DFT results

| Crystal | Symmetry | System | Theory | Remark | Result |
|---|---|---|---|---|---|
| tetragonal Ba<sub>5</sub>As<sub>2</sub>OSe | P4/mmm, no. 123 | - | MACE-MPA-0 (machine-learned potential) | - | elastic constant C44 15.96 GPa; Poisson's ratio (Hill average) 0.268; longitudinal speed of sound in a polycrystal 3.631 km/s; transverse speed of sound in a polycrystal 2.044 km/s; elastic Debye temperature 206.4 K |
| rhombohedral Pb<sub>3</sub>Cd<sub>2</sub>Te<sub>5</sub> | R-3m, no. 166 | - | MACE-MPA-0 (machine-learned potential) | - | elastic constant C44 18.33 GPa; Poisson's ratio (Hill average) 0.332; longitudinal speed of sound in a polycrystal 2.867 km/s; transverse speed of sound in a polycrystal 1.438 km/s; elastic Debye temperature 150.4 K |
| tetragonal Hf<sub>5</sub>Fe<sub>4</sub>Au | P4/mmm, no. 123 | - | MACE-MPA-0 (machine-learned potential) | - | elastic constant C44 49.48 GPa; Poisson's ratio (Hill average) 0.315; longitudinal speed of sound in a polycrystal 4.033 km/s; transverse speed of sound in a polycrystal 2.098 km/s; elastic Debye temperature 275.6 K |
| rhombohedral ZrGeO<sub>4</sub> | R-3m, no. 166 | - | rigid-ion Morse (force field) | - | elastic constant C44 251.0 GPa; Poisson's ratio (Hill average) 0.369; longitudinal speed of sound in a polycrystal 7.911 km/s; transverse speed of sound in a polycrystal 3.603 km/s; elastic Debye temperature 560.2 K |
| rhombohedral TiZr<sub>3</sub>S<sub>6</sub>Se<sub>2</sub> | R-3m, no. 166 | - | MACE-MPA-0+D3(BJ) (machine-learned potential) | - | elastic constant C44 27.29 GPa; Poisson's ratio (Hill average) 0.262; longitudinal speed of sound in a polycrystal 4.441 km/s; transverse speed of sound in a polycrystal 2.521 km/s; elastic Debye temperature 296.0 K |
| tetragonal Y<sub>12</sub>AlSn<sub>3</sub> | P4/mmm, no. 123 | - | MACE-MPA-0 (machine-learned potential) | - | elastic constant C44 38.06 GPa; Poisson's ratio (Hill average) 0.229; longitudinal speed of sound in a polycrystal 3.940 km/s; transverse speed of sound in a polycrystal 2.336 km/s; elastic Debye temperature 252.0 K |
| SrCuMnGe2 | I-4m2 | - | MACE-MPA-0 (machine-learned potential) | - | elastic constant C44 45.19 GPa; Poisson's ratio (Hill average) 0.245; longitudinal speed of sound in a polycrystal 4.298 km/s; transverse speed of sound in a polycrystal 2.498 km/s; elastic Debye temperature 306.1 K |
| tetragonal Nb<sub>3</sub>MoRu<sub>2</sub> | P4/mmm, no. 123 | - | SevenNet-0 (machine-learned potential) | - | elastic constant C44 38.88 GPa; Poisson's ratio (Hill average) 0.436; longitudinal speed of sound in a polycrystal 4.878 km/s; transverse speed of sound in a polycrystal 1.648 km/s; elastic Debye temperature 219.2 K |
| rhombohedral Ta<sub>3</sub>WSe<sub>6</sub> | R3, no. 146 | - | PET-OMAD-S (machine-learned potential) | - | elastic constant C44 109.9 GPa; Poisson's ratio (Hill average) 0.292; longitudinal speed of sound in a polycrystal 4.502 km/s; transverse speed of sound in a polycrystal 2.442 km/s; elastic Debye temperature 301.4 K |
| rhombohedral CdHg<sub>3</sub>Te<sub>4</sub> | R3m, no. 160 | - | PET-MAD-S 1.6+D3(BJ) (machine-learned potential) | - | elastic constant C44 6.95 GPa; Poisson's ratio (Hill average) 0.400; longitudinal speed of sound in a polycrystal 2.684 km/s; transverse speed of sound in a polycrystal 1.097 km/s; elastic Debye temperature 113.3 K |
| tetragonal MnCoZrSi<sub>2</sub> | I-4m2, no. 119 | - | LDA | doubtful | elastic constant C44 104.8 GPa; Poisson's ratio (Hill average) 0.309; longitudinal speed of sound in a polycrystal 7.011 km/s; transverse speed of sound in a polycrystal 3.689 km/s; elastic Debye temperature 519.1 K |
| tetragonal LaCo<sub>2</sub>GeSb | P4/nmm, no. 129 | - | PET-OMat-S (machine-learned potential) | - | elastic constant C44 50.66 GPa; Poisson's ratio (Hill average) 0.323; longitudinal speed of sound in a polycrystal 4.471 km/s; transverse speed of sound in a polycrystal 2.288 km/s; elastic Debye temperature 287.9 K |
| tetragonal ScRuC<sub>2</sub> | P4/nmm, no. 129 | on the lattice of ScFeC2 | PET-OMat-S (machine-learned potential) | - | elastic constant C44 62.08 GPa; Poisson's ratio (Hill average) 0.365; longitudinal speed of sound in a polycrystal 8.550 km/s; transverse speed of sound in a polycrystal 3.939 km/s; elastic Debye temperature 609.4 K |
| hexagonal Ta<sub>3</sub>RhFe<sub>2</sub>Al<sub>3</sub> | P-62m, no. 189 | - | PBEsol | - | elastic constant C44 114.1 GPa; Poisson's ratio (Hill average) 0.333; longitudinal speed of sound in a polycrystal 5.370 km/s; transverse speed of sound in a polycrystal 2.687 km/s; elastic Debye temperature 369.0 K |
| rhombohedral Fe<sub>2</sub>CoPt<sub>3</sub>Ni<sub>2</sub> | R3m, no. 160 | - | EAM (force field) | - | elastic constant C44 50.76 GPa; Poisson's ratio (Hill average) 0.363; longitudinal speed of sound in a polycrystal 4.124 km/s; transverse speed of sound in a polycrystal 1.911 km/s; elastic Debye temperature 275.7 K |
| rhombohedral CsGeF<sub>3</sub> | R3c, no. 161 | - | SevenNet-0 (machine-learned potential) | - | elastic constant C44 6.76 GPa; Poisson's ratio (Hill average) 0.289; longitudinal speed of sound in a polycrystal 2.326 km/s; transverse speed of sound in a polycrystal 1.267 km/s; elastic Debye temperature 147.8 K |
| tetragonal LaVMnP<sub>2</sub> | I-4m2, no. 119 | - | PET-OMat-S (machine-learned potential) | - | elastic constant C44 46.93 GPa; Poisson's ratio (Hill average) 0.287; longitudinal speed of sound in a polycrystal 4.868 km/s; transverse speed of sound in a polycrystal 2.658 km/s; elastic Debye temperature 340.0 K |
| cubic Mn<sub>6</sub>FeAlO<sub>2</sub> | Fm-3m, no. 225 | - | PBEsol | - | elastic constant C44 37.22 GPa; largest spin moment on one atom 2.838 μB; Poisson's ratio (Hill average) 0.296; longitudinal speed of sound in a polycrystal 4.785 km/s; transverse speed of sound in a polycrystal 2.578 km/s; elastic Debye temperature 381.5 K |
| hexagonal Pd<sub>2</sub>Ge<sub>3</sub> | P6<sub>3</sub>/mmc, no. 194 | - | PET-OMAD-S (machine-learned potential) | - | elastic constant C44 31.83 GPa; Poisson's ratio (Hill average) 0.419; longitudinal speed of sound in a polycrystal 4.162 km/s; transverse speed of sound in a polycrystal 1.550 km/s; elastic Debye temperature 202.9 K |
| tetragonal Rb<sub>2</sub>CrCl<sub>2</sub>Br<sub>2</sub> | I4/mmm, no. 139 | - | SevenNet-l3i5 (machine-learned potential) | - | elastic constant C44 1.37 GPa; Poisson's ratio (Hill average) 0.377 |
| tetragonal V<sub>2</sub>CrCo<sub>9</sub> | P4/mmm, no. 123 | - | MACE-MPA-0 (machine-learned potential) | - | elastic constant C44 156.5 GPa; Poisson's ratio (Hill average) 0.265; longitudinal speed of sound in a polycrystal 6.624 km/s; transverse speed of sound in a polycrystal 3.745 km/s; elastic Debye temperature 558.0 K |
| tetragonal K<sub>2</sub>AlH<sub>5</sub> | P4/mmm, no. 123 | - | PET-OMat-S (machine-learned potential) | - | elastic constant C44 13.95 GPa; Poisson's ratio (Hill average) 0.218; longitudinal speed of sound in a polycrystal 5.054 km/s; transverse speed of sound in a polycrystal 3.035 km/s; elastic Debye temperature 397.7 K |
| tetragonal Ag<sub>2</sub>AuAl | P4/mmm, no. 123 | - | EAM (force field) | doubtful: it relaxed to a cell whose proportions differ from the given one's by over 8% | elastic constant C44 40.14 GPa; Poisson's ratio (Hill average) 0.379; longitudinal speed of sound in a polycrystal 3.820 km/s; transverse speed of sound in a polycrystal 1.684 km/s; elastic Debye temperature 221.0 K |
| trigonal Sn<sub>3</sub>As<sub>2</sub>Se<sub>6</sub> | P-3, no. 147 | - | PET-MAD-S 1.6 (machine-learned potential) | - | elastic constant C44 20.58 GPa; Poisson's ratio (Hill average) 0.326; longitudinal speed of sound in a polycrystal 3.120 km/s; transverse speed of sound in a polycrystal 1.585 km/s; elastic Debye temperature 173.5 K |
| rhombohedral CaGdPTe | R3m, no. 160 | - | PBEsol | - | elastic constant C44 44.96 GPa; largest spin moment on one atom 6.946 μB; Poisson's ratio (Hill average) 0.233; longitudinal speed of sound in a polycrystal 4.421 km/s; transverse speed of sound in a polycrystal 2.607 km/s; elastic Debye temperature 287.7 K |
| tetragonal MgCoAu<sub>2</sub>B | P4/mmm, no. 123 | - | PET-OMat-S (machine-learned potential) | - | elastic constant C44 16.46 GPa; Poisson's ratio (Hill average) 0.388; longitudinal speed of sound in a polycrystal 3.959 km/s; transverse speed of sound in a polycrystal 1.695 km/s; elastic Debye temperature 232.5 K |
| hexagonal Mg<sub>3</sub>Y<sub>3</sub>RhAgAu | P-6, no. 174 | - | PET-MAD-S 1.6 (machine-learned potential) | - | elastic constant C44 38.60 GPa; Poisson's ratio (Hill average) 0.348; longitudinal speed of sound in a polycrystal 3.930 km/s; transverse speed of sound in a polycrystal 1.899 km/s; elastic Debye temperature 225.1 K |
| trigonal RuGe<sub>4</sub> | P3<sub>1</sub>21, no. 152 | - | SevenNet-0 (machine-learned potential) | - | elastic constant C44 13.09 GPa; Poisson's ratio (Hill average) 0.445; longitudinal speed of sound in a polycrystal 3.832 km/s; transverse speed of sound in a polycrystal 1.211 km/s; elastic Debye temperature 157.5 K |
| tetragonal NaFeP | P4/nmm, no. 129 | - | MACE-MPA-0 (machine-learned potential) | - | elastic constant C44 35.75 GPa; Poisson's ratio (Hill average) 0.140; longitudinal speed of sound in a polycrystal 5.075 km/s; transverse speed of sound in a polycrystal 3.283 km/s; elastic Debye temperature 424.4 K |
| rhombohedral Sc<sub>3</sub>O | R-3c, no. 167 | - | SevenNet-l3i5 (machine-learned potential) | - | elastic constant C44 40.98 GPa; Poisson's ratio (Hill average) 0.322; longitudinal speed of sound in a polycrystal 7.182 km/s; transverse speed of sound in a polycrystal 3.677 km/s; elastic Debye temperature 471.6 K |
| K2SrO2 | P-3m1 | - | MACE-MPA-0 (machine-learned potential) | - | elastic constant C44 4.60 GPa; Poisson's ratio (Hill average) 0.221 |
| tetragonal Sc<sub>4</sub>InN<sub>5</sub> | I4/m, no. 87 | - | MACE-MPA-0 (machine-learned potential) | - | elastic constant C44 151.9 GPa; Poisson's ratio (Hill average) 0.198; longitudinal speed of sound in a polycrystal 8.448 km/s; transverse speed of sound in a polycrystal 5.184 km/s; elastic Debye temperature 750.4 K |